When iridium incorporated on the hafnium sublattice in m-hafnium oxide (charge -2, spin 1/2, about C1 symmetry, nucleus: O with 2 Hf at 1.94 to 1.95 Å, 2.96 Å from the atom with the most spin) is calculated with DD-PBE0 on HSE06 geometries (remark: this charge is never the stable one), the ¹⁷O A_iso is -3.23 MHz, the anisotropic ¹⁷O hyperfine coupling constant b (A∥ = a + 2b) is -1.55 MHz, the nuclear quadrupole coupling constant of ¹⁷O is 1.19 MHz and the spin-up minus spin-down electron count in the atom's Voronoi cell is 0.010 electrons. We ran HSE06 on Zr on Al's site next to interstitial H in α-Al2O3 (R-3c) (charge +1, spin 1/2, about C1 symmetry, nucleus: O with 3 Al at 1.85 to 1.98 Å, 1 Zr at 2.01 Å and 1 H at 2.07 Å, 2.07 Å from the atom with the most spin, mean of 2 alike) (remark: this charge is never the stable one) and found that its ¹⁷O A_iso is -7.10 MHz, its anisotropic ¹⁷O hyperfine coupling constant b (A∥ = a + 2b) is -7.17 MHz, its nuclear quadrupole coupling constant of ¹⁷O is 2.38 MHz, its electric field gradient asymmetry parameter is 0.89, its spin-up minus spin-down electron count in the atom's Voronoi cell is 0.037 electrons and its s-orbital spin population in the atom's PAW sphere is 0.001 electrons.